Calculated properties

wurtzite BeO (P63mc), vacancy of O, net spin 0 μB at charge 0 and 1 μB at charge -1 by HSE06 (remark: one charge is never the lowest (negative U); such values missed their lab check) → emission linewidth at 0 K for hole capture by the -1 charge state 0.90 eV
amorphous Ga-Zn oxide (Ga:Zn = 5:1), O atom (of a hydroxyl; neighbours Ga at 1.96 Å (which has 5 O), Ga at 1.97 Å (5 O); H at 0.974 Å; 0.97 Å from the defect) at interstitial H (charge -1; as a hydroxyl; nearest metals Ga at 2.4 Å, Ga at 2.5 Å, Ga at 2.5 Å, Ga at 2.7 Å and Ga at 2.9 Å) by r2SCAN (remark: not checked against measurements; a learned potential made the glass; metals trap two of the electrons; includes a lasting rearrangement of the glass; without the cell's charged background, about 0.2 eV higher per unit of positive charge; with the core hole its sign may differ) → initial-state chemical shift of the O 1s binding energy from its mean in the defect-free film 0.41 eV, initial-state O 1s core-level binding energy shift relative to the same atom in the defect-free structure 0.99 eV
alpha-quartz GeO2 (P3121), F on O's site next to a vacancy of Ge, charge 0, spin 1/2, about C1 symmetry, nucleus: Ge with 4 O at 1.73 to 1.74 Å, 4.39 Å from the atom with the most spin by HSE06 (remark: the isotropic part lacks core polarization) → a_iso(⁷³Ge) 0.84 MHz, b(⁷³Ge) (hyperfine tensor with A∥ = a + 2b) -0.01 MHz
C-type Y2O3, F incorporated on the O sublattice neighboring Ge incorporated on the Y sublattice (F_O–Ge_Y), in its lowest form at each charge by HSE06 (remark: not checked against measurements) → defect relaxation volume in charge state +2 at E_F = E_VBM -8.4 Å³, Ω_rel for q = +2 with E_F at the conduction-band minimum 0.8 Å³, lowest (most negative or least positive) strain derivative of the formation energy among defect orientations, (001) biaxial tension, charge state +2, Fermi level at the valence band maximum 55 meV/%, maximum dE_f/dε over defect orientations for biaxial tensile strain in the (001) plane, q = +2, E_F at the VBM 94 meV/%, strain sensitivity of the defect formation energy under [110] uniaxial tensile stress, signed minimum over orientations (q = +2, Fermi level at VBM) 4 meV/%, formation energy change per unit tensile strain under [110] uniaxial stress, highest value over orientations, q = +2, E_F at the valence band maximum 46 meV/%
Ru (P6_3/mmc, no. 194), ordered alloy with Co substituting for 1 of 16 Ru atoms, neutral Ru15Co cell of symmetry P-6m2, in tension along [0001], other stresses relaxed by r2SCAN → total magnetisation of a 16-atom cell strained 9.3% in tension 0.60 μB, total magnetisation of a 16-atom cell strained 10% in tension 0.35 μB, total magnetisation of a 16-atom cell strained 12.5% in tension -0.41 μB
layered hexagonal (held flat) Al0.75Sc0.25N with O on 6.25% of the anion sites and compensating vacancies on 2.08% of the cation sites, clamped to the wurtzite phase's (0001) plane at -2% biaxial strain, one quasi-random Al35Sc12N45O3 cell by r2SCAN+rVV10 → average effective coordination number of O 2.2, mean bond distance of O to its bonded neighbours 1.801 Å
reaction TaH(NH3)Cp2* → TaHCp2* + NH3* on N-terminated ε-TaN(10-11) by rev-vdW-DF2 (remark: this method puts whole depositions too far uphill; an adsorbate's ring lies on the surface, and has nearly left its metal) → ΔE of reaction with adsorbates at infinite separation -1.53 eV
monoclinic Ga2O3, As incorporated on the Ga sublattice (As_Ga), on the Ga site with 6 O neighbours at a mean 2.00 Å, net spin 1 μB at charge +1 and 0 μB at charge 0, in a metastable form at charge +1 by r2SCAN (remark: one charge is never the lowest (negative U); such energies were too low in their lab check) → vertical emission energy for radiative capture of an electron by the defect in charge state +1 0.12 eV, vertical excitation energy from the defect level to the CBM, initial charge state 0 2.30 eV
bare Cu(111) slab, one impact of a neutral 25 eV O atom, incident along the normal, on a line that passes 0.71 Å from Cu at the top and 1.90 Å from Cu at the top, slab at 0 K by r2SCAN molecular dynamics (remark: not checked against measurements; one trajectory, not a mean) → polar emission angle of reflected oxygen, measured from the target normal 53 degrees, scattering angle of reflected O relative to the incident direction 127 degrees
amorphous multicomponent oxide with In, Ga and Zn cations in a mole ratio of 1:4:1, Ga atom (bonded to 4 O at 1.83 to 1.91 Å) (the highest in coupling of 3 such), defect-free, quenched sample 8 by r2SCAN with semicore states (remark: such values missed their lab check; a learned potential made the glass) → ⁷¹Ga quadrupolar coupling constant C_Q 12.9 MHz
rhombohedral BaTiO3, Sc incorporated on the Ba sublattice (Sc_Ba) by r2SCAN → Bader charge of the Sc atom in charge state +1 2.08 e
dissociation of adsorbed Al(CH3)2Cp into adsorbed Al(CH3)Cp and adsorbed CH3 on Al/Co-terminated CoAl(110) by harmonic transition-state theory on RPBE//rev-vdW-DF2 (remark: an adsorbate's ring lies on the surface, and has nearly left its metal; no saddle, as the path falls straight to the products) → log10(k_rev/s⁻¹) at 300 °C, per site at unit coverages -0.1